Calculations on a (0001)-oriented film of CoNi2 (~12 Å thick ({111} of the parent cubic lattice), outermost Ni replaced by Fe) with DFT-LDA yield a calculated E_g of 0.00 eV.

Calculations on Mo substituting for Si in ZnSiO3 in Ibam (1 in 8) with DFT (r2SCAN) yield a cell spin magnetic moment of 2 Bohr magnetons.

With DFT (r2SCAN), we obtain for neutral antisite Ca on the Sn sublattice in CaSnN2 in R-3m (28 atoms per supercell, pure elements as reference) an E_f of 1.12 eV.

Calculations on the (100) face of TaNb4Si3 in I4/mcm (10.0 Å thick film) with hybrid DFT (HSE06) yield a calculated E_g of 0.00 eV.

With hybrid DFT (HSE06), we obtain for Cl substituting for Se (site 1 of 2) in Y8C3NSe4 in R-3m (1 in 8) an energy of substitution of 0.35 eV.

Calculations on the (010) face of TaW3Mo4 in Immm (6.7 Å thick film) with EAM (force field) yield a surface energy of 2.33 J/m2.

Calculations on the (010) face of BeCdHgTe3 in Cm (4.3 Å thick film) with DFT (r2SCAN) yield a calculated E_g^dir of 2.212 eV.

With DFT (r2SCAN), we obtain for the (110) face of RhNiCuGa in F-43m (4.1 Å thick film) a density of states within about 0.2 eV of the Fermi energy of 0.900 states/eV per atom.